DFT results

## Si-doped polar orthorhombic Hf0.25Zr0.75O2 (Pca2₁) with Si on 6.25% of cation sites, unstressed, a single quasi-random Zr23Hf7Si2O64 supercell, uniform P reversal in which polar and spacer layers trade places
HSE06 on r²SCAN+rVV10 geometries results
remark: a more distorted form of the stress-free polar phase is lower
calculated band gap (at the transition state): 5.79 eV

## AbC AcB antiparallel stacking of bilayer CdI2-type ZnBr2, stacking order: bottom → top, anions: uppercase
rev-vdW-DF2 results
remark: not checked against measurements
calculated band gap: 3.23 eV

## wurtzite-type AlN with boron substituted on 4.17% and gadolinium on 4.17% of the cation sites, stress-free, Al44B2Gd2N48 SQS supercell, one configuration
HSE06 on r²SCAN+rVV10 geometries results
remark: this method missed its lab check; 4f levels left out
calculated band gap (counting any defect levels): 5.30 eV

## antipolar Pbca phase of HfO2 with 3.12% of anion sites occupied by N and 1.56% of O sites left vacant for charge compensation, in its most stable orientation for a coherent match to the (111) plane of the polar polymorph under -2% biaxial strain, Hf32O61N2 supercell
r²SCAN+rVV10 results
remark: not checked against measurements
calculated band gap (counting any defect levels): 3.64 eV

## Ge/Sn co-doped tetragonal ZrO2 (P42/nmc) with 3.12% Ge and 3.12% Sn on the cation sites, stress-free, Zr30GeSnO64 SQS supercell, one configuration
HSE06 on r²SCAN+rVV10 geometries results
remark: not checked against measurements
calculated band gap (counting any defect levels): 5.66 eV

## antipolar orthorhombic (Pbca) ZrO2 with Al on 3.12% of the cation sites and V on 3.12% of the cation sites, stress-free, one quasi-random Zr30AlVO64 cell
HSE06 on r²SCAN+rVV10 geometries results
remark: not checked against measurements
calculated band gap (counting any defect levels): 3.16 eV

## HfO2 in the antipolar Pbca structure, dual-substituted on the cation sublattice with 9.38% Sc and 9.38% P, stress-free, Hf26Sc3P3O64 SQS supercell, one configuration
r²SCAN+rVV10 results
remark: not checked against measurements
calculated band gap (counting any defect levels): 4.23 eV

## B1-phase Zn0.67Mg0.33O with Ce occupying 2.08% of the cation sites and 2.08% of the cation sites vacant for charge compensation, stress-free, Zn30Mg16CeO48 SQS supercell, one configuration
GGA-PBEsol results
remark: the same calculation in HSE06 missed its lab check
calculated band gap (counting any defect levels): 1.44 eV

## monoclinic P21/c ZrO2 with 3.12% Ca substitution on the cation sublattice and, on the O sublattice, 1.56% charge-compensating plus 3.12% uncompensated vacancies, stress-free, Zr31CaO61 SQS supercell, one configuration
GGA-PBEsol results
remark: not checked against measurements; a structure wasn't relaxed in its final electronic state
calculated band gap (counting any defect levels): 0.53 eV

## layered hexagonal (held flat) AlN with Mg on 25% of the cation sites and Zr on 25% of the cation sites, with the dopants confined to every second basal plane, stress-free, Al24Mg12Zr12N48 cell
LDA results
remark: the same calculation in HSE06 missed its lab check
calculated band gap (counting any defect levels): 1.50 eV

## bilayer of WSiGeN4 (N-Ge-N-W-N-Si-N from the bottom) on MoSi2N4 in AbBcBbA BaAcAaB stacking, sites labeled bottom to top, uppercase for anions and lowercase for cations, strained to the same lattice parameter
optB86b-vdW results
remark: not checked against measurements
calculated band gap: 1.48 eV

## Ti-doped polar orthorhombic Hf0.5Zr0.5O2 (Pca2₁) with Ti on 12.5% of cation sites, ε = -2% (biaxial), (111) film, Hf14Zr14Ti4O64 SQS supercell, uniform P reversal, oxygen moving across the cation planes via a Pbcm structure
HSE06 on r²SCAN+rVV10 geometries results
calculated band gap (at the transition state): 4.72 eV